Q: What does DFT (r2SCAN) give for YSbO4 (#14)?
A: The mean distance d_avg of the 6 nearest atoms from the Y site is 2.270 Å.

Task: estimate the DFT (PBEsol) result for Y2CrN3 (#12).
Answer: mean distance d_avg of the 6 nearest atoms from the Y site 2.355 Å